rhombohedral LiSnS2 (#166), (10-11) face; r²SCAN+rVV10; work function 4.18 eV
monoclinic PbPr2Si2Se8 (#9); r²SCAN; bulk modulus 38 GPa
hexagonal Ba3(BO3)P (#194); HSE06; calculated band gap 2.27 eV
Ca2Sb (I4/mmm); r²SCAN+rVV10; shear modulus 30.3 GPa; Young's modulus 72 GPa
tetragonal TaIr2Zn (#139), (213) face; r²SCAN; surface energy 2.62 J/m2
monoclinic Ca2Pt2Ge (#15); r²SCAN; energy of formation -1.03 eV/atom
orthorhombic Bi2SiO5 (#36); r²SCAN; energy of formation -1.99 eV/atom
monoclinic Th2SnC2 (#15); r²SCAN; volume 22.1 Å³/atom
cubic Ca3GaN (#221); r²SCAN; volume 22.9 Å³/atom
tetragonal AgIn2SbTe2 (#119), (001) face; r²SCAN+rVV10 (remark: may be polar); surface energy 0.83 J/m2
cubic RbUO3 (#221); HSE06; calculated least direct gap 3.76 eV
tetragonal Y(CO3)2 (#122); HSE06; calculated band gap 0.00 eV